First-principles data

Within optB88-vdW//PBE0-D3(BJ), the gas-phase reaction Cu(Me-amd) → Cu + Me-amd (Me-amd: N,N'-dimethylacetamidinate) (remark: not checked against measurements) is found to have a heat of reaction, ΔH, at 298 K of 239.3 kJ/mol. Within ωB97M(2)//PBE0-D3(BJ), the gas-phase reaction Lu(NEt2)3 → Lu(NHEt)(NEt2)2 + C2H4 (remark: not checked against measurements) is found to have a ΔrH(298 K) of 86.3 kJ/mol. Within r2SCAN-D4//PBE0-D3(BJ), the gas-phase reaction cyclo[C(CH(CH3)2)CH2CH2CH(CH3)CH2CH] → cyclo[C(CH(CH3)2)CHCH2CH(CH3)CHCH] + H2 (remark: not checked against measurements) is found to have a heat of reaction, ΔH, at 298 K of 115.2 kJ/mol. the gas-phase reaction TaCp(CO)4 → Ta(CO)4 + Cp was studied in ωB97M(2)//PBE0-D3(BJ) (remark: not checked against measurements), where its heat of reaction, ΔH, at 298 K equals 554.6 kJ/mol. the gas-phase ligand exchange Pt(CH3)3Cp + AlH3 → PtH(CH3)3 + AlH2Cp was studied in ωB97M-V//ωB97X-D3(BJ) (remark: not checked against measurements; a species has a lower, rearranged form), where its reaction enthalpy ΔHr (298 K) equals 87.4 kJ/mol, its ΔrG(100 °C, 1 bar) equals 73.8 kJ/mol, its ΔrG(200 °C, 1 bar) equals 70.0 kJ/mol, its ΔrG(300 °C, 1 bar) equals 66.2 kJ/mol and its ΔrG(400 °C, 1 bar) equals 62.3 kJ/mol. Within PBE0-D3(BJ)//ωB97X-D3(BJ), the gas-phase protolysis Al(CH3CH(CH3)O)(CH3)2 + HCl → Al(CH3)2Cl + CH3CH(CH3)OH is found to have a reaction enthalpy ΔHr (298 K) of -32.4 kJ/mol. the gas-phase insertion pathway from TiCl4 + SiCl2 to Ti(SiCl3)Cl3 was studied in CCSD(T)//ωB97X-D3(BJ) (remark: the same calculation in ωB97M-V missed its lab check on transition metals' reaction enthalpies), where its reaction enthalpy ΔHr (298 K) equals -76.0 kJ/mol. the exchange reaction ScBr3(g) + Al(CH3)3(g) → Sc(CH3)Br2(g) + Al(CH3)2Br(g) was studied in r2SCAN-D4//ωB97X-D3(BJ) (remark: not checked against measurements), where its reaction enthalpy ΔHr (298 K) equals 47.4 kJ/mol. the gas-phase reaction NiHI → Ni + HI was studied in CCSD(T)//PBE0-D3(BJ) (remark: not checked against measurements; spin-orbit coupling is treated only roughly; a ground state's spin is unsure; a large T1 diagnostic; the program warned about an electronic state), where its ΔrH(298 K) equals 187.5 kJ/mol. the gas-phase reaction Mo(NtBu)2(NMe2)2 → Mo(NtBu)2H(NMe2) + MeN=CH2 was studied in PBE0-D3(BJ) (remark: not checked against measurements), where its ΔrH(298 K) equals 162.0 kJ/mol and its ΔS(298 K, 1 bar) for the reaction equals 174 J/(mol K). Within ωB97M(2)//PBE0-D3(BJ), the gas-phase reaction Al(CH3CH(CH2)CH3)2(iPr-amd) → Al(CH3CH(CH2)CH3)(iPr-amd) + CH3CH(CH2)CH3 (iPr-amd: N,N'-diisopropylacetamidinate) (remark: not checked against measurements) is found to have a heat of reaction, ΔH, at 298 K of 350.4 kJ/mol. the gas-phase reaction Al(CH3)2Cl → Al(CH3)2 + Cl was studied in RPBE//PBE0-D3(BJ) (remark: not checked against measurements), where its heat of reaction, ΔH, at 298 K equals 473.2 kJ/mol. Within CCSD(T)//PBE0-D3(BJ), the gas-phase reaction AsH2(OH) → AsH + H2O (remark: not checked against measurements) is found to have a ΔrH(298 K) of 111.2 kJ/mol. Within RPBE//PBE0-D3(BJ), the gas-phase reaction WBr4 → WBr3 + Br (remark: not checked against measurements) is found to have a heat of reaction, ΔH, at 298 K of 293.8 kJ/mol. AlH(CH3)2 + SiHCl3 → AlH(SiCl3)(CH3) + CH4 (silylation, gas phase) was studied in PBE0-D3(BJ)//ωB97X-D3(BJ) (remark: not checked against measurements), where its reaction enthalpy ΔHr (298 K) equals -20.8 kJ/mol. the gas-phase abstraction reaction of Al(CH3)3 with CH3 to give Al(CH2)(CH3)2 and CH4 was studied in PW6B95-D3(BJ)//ωB97X-D3(BJ), where its reaction enthalpy ΔHr (298 K) equals -30.2 kJ/mol. the gas-phase reaction Si(iBu)(OMe)3 → SiH(OMe)3 + Me2C=CH2 was studied in r2SCAN-D4//PBE0-D3(BJ) (remark: not checked against measurements), where its ΔrH(298 K) equals 118.0 kJ/mol. the gas-phase ligand exchange Mo(CH2CHCH2)Cp(CO)2 + AlH3 → MoH(CH2CHCH2)(CO)2 + AlH2Cp was studied in ωB97M-V//ωB97X-D3(BJ) (remark: not checked against measurements), where its reaction enthalpy ΔHr (298 K) equals 204.8 kJ/mol, its ΔrG(100 °C, 1 bar) equals 182.2 kJ/mol, its ΔrG(200 °C, 1 bar) equals 175.8 kJ/mol, its ΔrG(300 °C, 1 bar) equals 169.4 kJ/mol and its ΔrG(400 °C, 1 bar) equals 162.9 kJ/mol. the gas-phase reaction SiBr2Cl2 → SiBr2Cl + Cl was studied in rev-vdW-DF2//PBE0-D3(BJ) (remark: not checked against measurements), where its heat of reaction, ΔH, at 298 K equals 422.4 kJ/mol. the gas-phase reaction cyclo[C(CH2CH3)(SiCl3)CHCHCHCH] → cyclo[C(CHCH3)CHCHCHCH] + SiHCl3 was studied in optB88-vdW//PBE0-D3(BJ) (remark: not checked against measurements), where its heat of reaction, ΔH, at 298 K equals 101.4 kJ/mol. Within CCSD(T)//PBE0-D3(BJ), the gas-phase reaction HfF4 + NH3 → HfF3(NH2) + HF (remark: not checked against measurements) is found to have a ΔrH(298 K) of 108.2 kJ/mol. the gas-phase reaction SiI3CH3 → SiI2CH3 + I was studied in RPBE//PBE0-D3(BJ), where its heat of reaction, ΔH, at 298 K equals 247.2 kJ/mol. Within ωB97M(2)//PBE0-D3(BJ), the gas-phase reaction LaCl3 + H2O → LaCl2(OH) + HCl (remark: not checked against measurements) is found to have a ΔrH(298 K) of 39.2 kJ/mol. Within ωB97M-V//ωB97X-D3(BJ), the gas-phase protolysis Al(C2H5)3 + HCOOH → Al(C2H5)2(HCOO) + C2H6 is found to have a reaction enthalpy ΔHr (298 K) of -223.8 kJ/mol, a ΔrG(100 °C, 1 bar) of -210.7 kJ/mol, a ΔrG(200 °C, 1 bar) of -207.7 kJ/mol, a ΔrG(300 °C, 1 bar) of -204.6 kJ/mol and a ΔrG(400 °C, 1 bar) of -201.5 kJ/mol.